Simulation summary

| Compound | Space group | Case | Theory | Remark | Result |
|---|---|---|---|---|---|
| bare monoclinic-phase ZrO2 (-111) substrate | - | F atom (bonded to C; one of 5 alike) of intact adsorbed hexafluoroacetylacetone (enol), surface coverage 0.75 nm⁻² | r2SCAN ΔSCF on r2SCAN+rVV10 geometries | its lab check passed, but had no case like this; at best metastable, as a reacted form is lower | F 1s core-level binding energy (CLBE, from the surface's pre-adsorption vacuum level, aligned to one measured peak) 693.12 eV |
| bare W(110) | - | reaction [S]* + SiH2(NEt2)2 → NEt2* + [S]SiH2(NEt2) (SiH2(NEt2)2 = bis(diethylamino)silane) at a full inhibitor layer of butanethiol (bound by BuSH → C4H9* + S* + ½ H2; 2.7 per nm²), 1.48 nm² cell | rev-vdW-DF2//r2SCAN+rVV10 | not checked against measurements; from a constrained structure, not a true saddle | transition-state energy referenced to the reactants at infinite separation 2.21 eV; activation barrier from the adsorbed state 3.04 eV |
| Rh monomer on Rh(111) | - | - | RPBE | the same calculation in r2SCAN+rVV10 missed its lab check on metal adatoms; functionals disagree on its spin | E_ads (vs. isolated atom, negative = bound) -3.642 eV |
| a-Si:H supercell of composition H12Si108 (hydrogen atomic fraction 10%) | - | one Ne atom, transition state at the bottleneck of one cell, ring of 8 Si atoms, centered 1.15 Å from the nearest atom of the unperturbed glass, shortest contact Ne–H 2.02 Å | r2SCAN+rVV10 | a learned potential made the glass; the top is approximate, as no saddle converged | neon partial charge from Bader analysis -0.11 e; largest single-atom displacement of the glass network 0.89 Å; strain energy stored in the glass 0.73 eV |
| surface dissociation step SiHF3* + * → SiHF2* + F* on Co/Si-terminated CoSi(100) | - | - | harmonic transition-state theory on rev-vdW-DF2 | this method missed its lab check on barriers | lg(k_fwd/s⁻¹) at 200 °C 6.1; lg(k_fwd/s⁻¹) at 300 °C 7.1; lg(k_fwd/s⁻¹) at 400 °C 7.9; common logarithm of the rate constant of the back reaction in s⁻¹ per site, at 300 °C and unit coverages 9.9; log10 γ at 300 °C, γ = reaction probability per gas-surface collision 0.0 |
| clean InN(10-10) | - | reaction Si (adatom) + In (top layer) → Si (top layer) + In (adatom) (an adatom's exchange into the top layer), 1.61 nm² cell | r2SCAN+rVV10 | a carrier lies partly on the slab's underside; its electronic state is in doubt | zero-point correction to the activation barrier (from an intermediate) -0.03 eV |
| Ir | Fm-3m | interstitial O at the coherent twin boundary on (111) | PBEsol on r2SCAN geometries | not checked against measurements | segregation energy for the most stable site in the planar fault, with negative values meaning binding -0.018 eV |
| 3C-SiC | F-43m | C on Si's site next to O on C's site, in its lowest form at each charge | DD-r2SCAN | not checked against measurements | relaxation volume (charge state +2, electron reservoir at the VBM) -8.9 Å³; V_rel (q = +2, EF = CBM) -9.5 Å³; change in formation energy per unit tensile biaxial strain in the (001) plane for charge state +2 with the Fermi level at the valence band maximum 175 meV/%; minimum ∂E_form/∂ε over orientations, uniaxial tension along [110] with lateral relaxation, charge state +2, Fermi level at Ev 11 meV/%; maximum strain derivative of the defect formation energy over orientations, uniaxial tension along [110], charge state +2, Fermi level at the VBM 174 meV/% |
| dangling bond of N3≡Ga• type near the Si3N4 interface with both polar faces of GaN | - | 0.6 Å into the GaN from interface 1, the Ga face, (0001), of GaN against Si3N4, total charge 0, reaction: Ga• + H2 → Ga-H + H | DFT-r2SCAN | one path at one site in one model; a route with other bond changes is lower; the released atom ends up bonded, not free; an end point may not be fully relaxed; not checked against measurements | transition-state energy relative to the isolated neutral dangling bond and gas-phase H2 1.38 eV |
| a-ZrO2/a-Al2O3 interface with a nearby oxygen vacancy | - | 4.2 Å into a-ZrO2 from interface 1, 3 Zr neighbors, EF = E_VBM(a-ZrO2), O2 molecule reference | DFT-r2SCAN | one site in one model; a nearby site is lower; a lower state of another sort isn't counted; a lower structure may be missing; not checked against measurements | defect formation energy in charge state +2 -0.50 eV |
| amorphous In-Ga-Zn oxide (In:Ga:Zn = 1:1:4) | - | O atom (bonded to 3 Zn; 2.20 Å from the defect) at an O vacancy holding two H (charge +2; as one H on metal and a hydroxyl; the missing O was bonded to 4 Zn; nearest metals Zn at 2.0 Å, Zn at 2.3 Å, Zn at 2.3 Å, Zn at 2.3 Å and Zn at 3.5 Å) | HSE06 on r2SCAN geometries | such values missed their lab check; a learned potential made the glass | ¹⁷O NMR quadrupolar coupling parameter C_Q 4.07 MHz |
| Si(111), with one Cl on each top Si atom | - | recoil ejection of Cl from the surface, kick 25° from the outward normal at a random open azimuth to the Cl atom, which has 1 Cl-Si bond to the surface and is outermost, 1.15 nm² cell at 0 K | r2SCAN+rVV10 on r2SCAN geometries | the same calculation in r2SCAN missed its lab check on differences between elements' cohesive energies | frozen-geometry removal energy E_rem of neutral Cl 4.17 eV |
| single Cu atom adsorbed on the (20-1) surface (Al/Cu termination) of C2/m-structured CuAl | - | top atoms rearranged to the lowest-energy geometry found in the as-cut cell, unit cell with β = 125° | DFT-r2SCAN | not checked against measurements; this form of the face wouldn't be stable in equilibrium | harmonic TST attempt frequency for the hop across [0-10] 32 THz; magnitude of the imaginary mode frequency at the saddle point for the hop across [0-10] 0.8 THz |
| tetragonal (P42/nmc) ZrO2 with Ba on 6.25% of the cation sites and W on 6.25% of the cation sites | - | stress-free, one quasi-random Zr28Ba2W2O64 cell | DFT-r2SCAN | not checked against measurements; the tetragonal cell is distorted, and is tetragonal only on average | pseudocubic lattice parameter, shortest axis 5.155 Å; intermediate edge length of the pseudocubic cell 5.177 Å; pseudocubic long-axis length 5.270 Å |
| a-InGaZnO4 | - | O atom (neighbours Ga at 1.89 Å (which has 6 O), In at 2.11 Å (5 O), In at 2.26 Å (4 O); 2.88 Å from the defect) at an O vacancy (charge 0; the missing O was bonded to 2 In and 1 Ga; nearest metals Ga at 1.7 Å, In at 1.9 Å, In at 2.7 Å, In at 3.5 Å and In at 3.6 Å) | r2SCAN with half a core hole | such values missed their lab check; a learned potential made the glass | O K-edge NEXAFS onset shift referenced to the same atom without the defect -0.63 eV; O K-edge absorption centroid shift relative to the same atom without the defect -0.04 eV |
| amorphous mixed oxide of indium, gallium and zinc in the atomic proportions 2:2:1 | - | In atom (bonded to 6 O at 2.05 to 2.39 Å), pristine, quenched model 3 | DFT-r2SCAN | such values missed their lab check, which had only other elements; a learned potential made the glass | C_Q (e²qQ/h) of ¹¹⁵In 221 MHz; EFG asymmetry parameter η 0.84 |